Computed values

VFeAu4 (Cmmm, orthorhombic) was studied in PBEsol (remark: doubtful), where its E_f equals 0.04 eV per atom.
WOBrCl3 (P1, triclinic) was studied in r2SCAN+rVV10, where its E_f equals -1.37 eV per atom.
Within LDA, InAl4P2As3 (I-4m2, tetragonal) is found to have an E_f of -0.47 eV per atom.
CuAu2AgIn2 (R3m, rhombohedral) was studied in HSE06 (remark: doubtful: it includes the strain energy of another functional's geometry), where its E_f equals -0.05 eV per atom.
Within r2SCAN+rVV10, TiMoSe4 (Cmm2, orthorhombic) is found to have an E_f of -0.88 eV per atom.
Y3PdZn2 (P4/mmm, tetragonal) was studied in MS-PBEl (remark: doubtful: it includes the strain energy of another functional's geometry), where its E_f equals -0.57 eV per atom.
Within SCAN, K3AsP2 (C2/c, monoclinic) (remark: doubtful: it includes the strain energy of another functional's geometry) is found to have an E_f of -0.42 eV per atom.
GdAg2Zn (C2/c, monoclinic) was studied in PET-OMat-S (machine-learned potential), where its E_f equals -0.27 eV per atom.
PbBeSTe (I-4m2, tetragonal) was studied in r2SCAN, where its E_f equals -0.19 eV per atom.
Within rMS-RPBEl, Ti2SiMoC4 (P3m1, trigonal) (remark: doubtful: it includes the strain energy of another functional's geometry) is found to have an E_f of 0.06 eV per atom.
Within WC, Zr3Ir2RhIn3 (P-62m, hexagonal) (remark: doubtful: it includes the strain energy of another functional's geometry) is found to have an E_f of -0.68 eV per atom.
Within LDA, WNi2Ga (P4/mmm) is found to have an E_f of -0.22 eV per atom.